Calculated properties

[PBE0-D3(BJ) on r2SCAN+rVV10 geometries] amorphous SiOCN network in which 11% of the atoms are hydrogen (simulation cell Si₄₀O₄₀N₁₈C₁₀H₁₄), reaction Si-O + HCl → Si-Cl + H-O of one molecule with one Si-O bond, one site picked for a low-lying TS, d(Si–O) = 1.62 Å, ∠Si–O–Si = 111°, attacked Si bound to 3 O + 1 N, leaving O to 2 Si (remark: not checked against measurements; the glass is a bond-switching model): relative energy ΔE of the reactant complex (free gas + empty glass = 0) = -0.45 eV
[r2SCAN meta-GGA] amorphous ternary oxide containing indium and zinc in a mole ratio of 1 to 3, Zn atom (neighbours O at 1.95, 1.98 and 2.05 Å; H at 1.70 Å; nearest metal In at 3.03 Å; 1.7 Å from the defect) at an O vacancy holding one H (charge -1; as H on metal; the missing O was bonded to 1 In and 3 Zn; nearest metals Zn at 1.5 Å, Zn at 1.9 Å, In at 2.2 Å, Zn at 2.7 Å and Zn at 2.9 Å) (remark: not checked against measurements; a learned potential made the glass; it may ionize in a larger cell; metals trap two of the electrons, and in HSE06 such forms are almost never as stable as charge +1; without the cell's charged background, about 0.2 eV higher per unit of positive charge; with the core hole its sign may differ): Zn 1s XPS binding energy shift (initial-state approximation) referenced to the mean of all Zn sites in the defect-free film = 0.54 eV, Zn 1s binding energy shift without final-state effects, relative to the same atom in the absence of the defect = -0.40 eV
[G0W0@r2SCAN + r2SCAN+rVV10 relaxation energies] orthorhombic Sb2Se3 (space group Pnma), interstitial Pd (remark: a lower state may be missing; less sure for a partly filled d or f shell; a charge may not be stable; not converged with the cell's size; not checked against measurements): (+4/+2) defect level above the top of the valence band = 0.20 eV
[HISS] B4 zinc monoxide, oxygen vacancy next to a substitutional gallium impurity at the zinc site, total magnetization (μB): 0 for q = +3, 1 for q = +2, metastable minimum for q = +3 (remark: one charge is never the lowest (negative U); the pair isn't bound at some charges; such values missed their lab check): vertical optical ionization energy, electron to the conduction band, initial charge state +2 = 3.17 eV, photon energy of vertical emission on hole capture at charge +2, if radiative = 0.29 eV
[a mean-field microkinetic model on optB88-vdW//rev-vdW-DF2 (worse than guessing on published processes)] thermal ALD of Ir on Ir(111) using Ir(CH₂CHCH₂)(CO)₃ and N₂O, doses: 10 Pa for 2 s then 100 Pa for 10 s, with 5 s purges (remark: this model missed its lab check; the model has no sink for the precursor's carbon, so any that stays limits growth; unlimited, CVD-like growth from an endless supply of gas, with solid C favoured): net Ir growth per cycle at 300 °C = 29 atoms/nm²
[r2SCAN ΔSCF] amorphous ternary oxide containing indium and zinc in a mole ratio of 1 to 2, Zn atom (with a share of the trapped electrons; neighbours O at 1.92 and 1.99 Å; nearest metal Zn at 2.43 Å; 4.69 Å from the defect) at interstitial H (charge -1; as a hydroxyl; nearest metals Zn at 2.5 Å, Zn at 2.5 Å, In at 2.7 Å, In at 2.9 Å and Zn at 3.0 Å) (remark: not checked against measurements; a learned potential made the glass; it may ionize in a larger cell; metals trap two of the electrons, and in HSE06 such forms are almost never as stable as charge +1; includes a lasting rearrangement of the glass; without the cell's charged background, about 0.2 eV higher per unit of positive charge): Zn 2p core-level binding energy shift relative to the Zn average in the defect-free film = 0.38 eV
[rev-vdW-DF2//r2SCAN+rVV10] NF₃ adsorption on fluorinated bixbyite In₂O₃(111), bridging F coverage 3.4 nm⁻², coverage 0.56 per nm², reacted: split into NO (with O from the surface, unbound) and 3 × F (on In), 3 F-N bonds opened (remark: not checked against measurements; other products may be lower): adsorption energy with surface reaction, referenced to the gas-phase molecule (exothermic negative) = -4.26 eV
[r2SCAN meta-GGA] near-interface C_O plus H in an a-Al₂O₃/a-InGa₃Zn₂O₈ stack, 1.0 Å into the a-InGa₃Zn₂O₈ from interface 1 (remark: one site in one model; one charge is only metastable; the glass itself may hold the carrier; the passivant doesn't stay bonded at the defect; a nearby site is lower; a lower state of another sort isn't counted; includes a wider rearrangement of the stack; an unsure charge correction; its depth differs with its charge; the same calculation in HSE06 missed its lab check): thermodynamic transition level ε(+5/+4) relative to the valence band maximum of amorphous InGa₃Zn₂O₈ = 2.59 eV
[optB86b-vdW on r2SCAN geometries] gold dialuminide (AuAl₂) (space group #225), substitutional chromium impurity at the aluminum site (remark: not checked against measurements): Cr impurity formation energy, referenced to bulk Cr and bulk Al = 1.72 eV
[r2SCAN meta-GGA] N-vacancy center plus extra F in the near-interface region of the Si₃N₄/Si(001) structure, 0.3 Å into the a-Si₃N₄ from interface 1 (remark: one site in one model; the carrier is trapped on other atoms nearby; the defect moves or rebonds away from this site; includes a wider rearrangement of the stack; not checked against measurements): E_bind (isolated F atom reference, E_F = E_VBM(Si), > 0 if bound) = 7.34 eV
[rev-vdW-DF2] Pb/TaC(100) (single adatom, bare surface) (remark: the same calculation in r2SCAN+rVV10 missed its lab check on barriers): hopping barrier along the easiest diffusion direction = 0.472 eV
[PBEsol on r2SCAN geometries] TaN (space group P-6m2), Fe migration by the interstitial mechanism (remark: not checked against measurements; a lower path may be missing): E_m in the (001) plane = 4.04 eV, E_m (3D), upper bound = 4.17 eV, highest saddle-point energy along the Fe diffusion path relative to bulk Fe = 10.78 eV
[r2SCAN+rVV10//rev-vdW-DF2] reaction SiHCl₃* → SiHCl₂* + Cl* on Co/Si-terminated CoSi(100) precovered with 1.9 (Cp) per nm², slab cell with a surface area of 1.56 nm² (remark: the same calculation in rev-vdW-DF2 missed its lab check on clean surfaces' barriers; DFT didn't follow the whole path; the slab's lower magnetic state isn't used): forward barrier E_a,fwd, referenced to the adsorbed reactant = 0.30 eV, reverse activation energy relative to the separately adsorbed products = 1.80 eV
[r2SCAN+rVV10] a shorted capacitor of tetragonal (P4mm) KNbO3 (001) between TiN(001) electrodes, 16 cation planes thick, ending in NbO2 below and KO above, rock-salt TiN strained to fit the film, started as one domain, polarized away from the top interface, planes counted from the interface that the polarization points away from (remark: not checked against measurements; the electrode is strained by up to 6.0%): layer-projected DOS at the Fermi energy, cation layer 1 = 0.028 per eV per cation, layer-projected DOS at the Fermi energy, cation layer 2 = 0.50 per eV per cation, layer-projected DOS at the Fermi energy, cation layer 3 = 0.0050 per eV per cation, layer-projected DOS at the Fermi energy, cation layer 4 = 0.33 per eV per cation, layer-projected DOS at the Fermi energy, cation layer 5 = 0.0038 per eV per cation, layer-projected DOS at the Fermi energy, cation layer 6 = 0.22 per eV per cation
[r2SCAN+rVV10//rev-vdW-DF2] elementary step Co(CH₂CHCH₂)(CO)₃* → Co(CH₂CHCH)(CO)₃* + H* on the Si termination of CoSi₂(111) at 6.1 nm⁻² I precoverage, slab cell with a surface area of 1.49 nm² (remark: the same calculation in rev-vdW-DF2 missed its lab check on clean surfaces' barriers; the barrier may be far too high, as the path may not begin at the reactant's lowest pose; the layer rearranges into a higher form than its reference, and a lower one may exist; the search may have missed a lower arrangement of the layer): forward barrier E_a,fwd, referenced to the adsorbed reactant = 1.14 eV, transition-state energy relative to the gas-phase reactant = 0.63 eV
[rev-vdW-DF2] Hacac* → acac* + H* on the Al/Ru-terminated RuAl(110) surface, Hacac: acetylacetone (enol), acac: acetylacetonate: length of the breaking O-H bond in the transition state = 1.30 angstrom, magnitude of the TS imaginary frequency with the slab atoms held fixed = 1183 cm-1, total net Bader charge of the adsorbed species in the TS geometry = -1.43 e, E_ZPE(TS) − E_ZPE(IS) = -0.18 eV